Q: What does r2SCAN+rVV10 give for Sr4SnBiO (#63)?
A: The field gradient Vzz (O) is 3.76 ×10²¹ V/m², the field gradient's asymmetry (O) is 0.00, the quadrupole coupling size (O) is 2.32 MHz and the highest NQR line (O) is 0.697 MHz.

Q: What does r²SCAN give for Sr2IrIn (#38)?
A: The field gradient Vzz (Ir) is 12.4 ×10²¹ V/m², the field gradient's asymmetry (Ir) is 0.89, the quadrupole coupling size (Ir) is 245 MHz and the highest NQR line (Ir) is 138 MHz.

Q: What does r²SCAN give for Y3Ir2PtSn3 (#189)?
A: The field gradient Vzz (Pt) is 7.70 ×10²¹ V/m² and the field gradient's asymmetry (Pt) is 0.00.

Q: What does r2SCAN+rVV10 give for La2HgS4 (C2/m)?
A: The field gradient Vzz (Hg) is -68.6 ×10²¹ V/m², the field gradient's asymmetry (Hg) is 0.00, the quadrupole coupling size (Hg) is 642 MHz and the highest NQR line (Hg) is 321 MHz.

Task: estimate the r²SCAN result for Ti3Pt2In3 (#189).
Answer: field gradient Vzz (Pt) 7.48 ×10²¹ V/m² and field gradient's asymmetry (Pt) 0.01

Q: What does r²SCAN give for Ba2Au2In3 (#12)?
A: The field gradient Vzz (Au) is 16.2 ×10²¹ V/m² and the field gradient's asymmetry (Au) is 0.28.

Q: What does r²SCAN give for Ca8NiZn2 (#12)?
A: The field gradient Vzz (Ni) is -2.14 ×10²¹ V/m², the field gradient's asymmetry (Ni) is 0.15, the quadrupole coupling size (Ni) is 8.36 MHz, the highest NQR line (Ni) is 4.20 MHz, the field gradient Vzz (Zn) is -1.54 ×10²¹ V/m² and the field gradient's asymmetry (Zn) is 0.38.

Q: What does r²SCAN give for LaPtGa2 (#63)?
A: The field gradient Vzz (Pt) is 19.1 ×10²¹ V/m² and the field gradient's asymmetry (Pt) is 0.75.

Task: estimate the r2SCAN+rVV10 result for Hg2Sb3I (#15).
Answer: field gradient Vzz (Hg) -52.5 ×10²¹ V/m², field gradient's asymmetry (Hg) 0.17, quadrupole coupling size (Hg) 492 MHz and highest NQR line (Hg) 247 MHz

Task: estimate the r²SCAN result for SrMg2PtAu (I4mm).
Answer: field gradient Vzz (Pt) -18.9 ×10²¹ V/m², field gradient's asymmetry (Pt) 0.00, field gradient Vzz (Au) -26.4 ×10²¹ V/m² and field gradient's asymmetry (Au) 0.00

Q: What does r²SCAN give for VMnRuPt (#47)?
A: The field gradient Vzz (Pt) is 12.1 ×10²¹ V/m² and the field gradient's asymmetry (Pt) is 0.61.

Q: What does r²SCAN give for YSc2PtAu2In3 (#38)?
A: The field gradient Vzz (Pt) is 19.1 ×10²¹ V/m², the field gradient's asymmetry (Pt) is 0.01, the field gradient Vzz (Au) is 27.1 ×10²¹ V/m², the field gradient's asymmetry (Au) is 0.15, the quadrupole coupling size (Au) is 358 MHz and the highest NQR line (Au) is 180 MHz.

Task: estimate the r²SCAN result for NdAuPb (#194).
Answer: field gradient Vzz (Au) 20.0 ×10²¹ V/m², field gradient's asymmetry (Au) 0.00, quadrupole coupling size (Au) 265 MHz and highest NQR line (Au) 133 MHz

Task: estimate the r²SCAN result for Hf3CuAu2Al3 (#189).
Answer: field gradient Vzz (Cu) -0.22 ×10²¹ V/m²

Q: What does r²SCAN give for Sm3Os4Ge13 (#223)?
A: The field gradient Vzz (Os) is 4.81 ×10²¹ V/m², the field gradient's asymmetry (Os) is 0.00, the quadrupole coupling size (Os) is 100 MHz and the highest NQR line (Os) is 50.1 MHz.

Q: What does r2SCAN+rVV10 give for Ba4Au2Bi5 (#10)?
A: The field gradient Vzz (Au) is 39.6 ×10²¹ V/m², the field gradient's asymmetry (Au) is 0.62, the quadrupole coupling size (Au) is 524 MHz and the highest NQR line (Au) is 278 MHz.

Q: What does r²SCAN give for NbIrPd (#63)?
A: The field gradient Vzz (Ir) is 23.2 ×10²¹ V/m² and the field gradient's asymmetry (Ir) is 0.07.

Q: What does r²SCAN give for Sr2CaLaPt (#123)?
A: The field gradient Vzz (Pt) is 35.8 ×10²¹ V/m² and the field gradient's asymmetry (Pt) is 0.00.

Task: estimate the r²SCAN result for Fe2PtCu (#139).
Answer: field gradient Vzz (Pt) -8.52 ×10²¹ V/m² and field gradient's asymmetry (Pt) 0.00

Task: estimate the r2SCAN+U result for YCrIrO6 (#163).
Answer: field gradient Vzz (Ir) 6.20 ×10²¹ V/m², field gradient's asymmetry (Ir) 0.00, quadrupole coupling size (Ir) 122 MHz and highest NQR line (Ir) 61.2 MHz

Q: What does r²SCAN give for CaNi2Ir3 (#191)?
A: The field gradient Vzz (Ir) is -17.1 ×10²¹ V/m², the field gradient's asymmetry (Ir) is 0.15, the quadrupole coupling size (Ir) is 338 MHz and the highest NQR line (Ir) is 170 MHz.

Q: What does r²SCAN give for AgAuIn2O4 (P-6m2)?
A: The field gradient Vzz (Au) is -27.9 ×10²¹ V/m², the field gradient's asymmetry (Au) is 0.00, the quadrupole coupling size (Au) is 369 MHz and the highest NQR line (Au) is 184 MHz.

Q: What does r²SCAN give for CaPtIrO6 (#163)?
A: The field gradient Vzz (Ir) is 10.9 ×10²¹ V/m² and the field gradient's asymmetry (Ir) is 0.00.

Q: What does r²SCAN give for YIrGa3 (#11)?
A: The field gradient Vzz (Ir) is 14.8 ×10²¹ V/m², the field gradient's asymmetry (Ir) is 0.85, the quadrupole coupling size (Ir) is 292 MHz and the highest NQR line (Ir) is 162 MHz.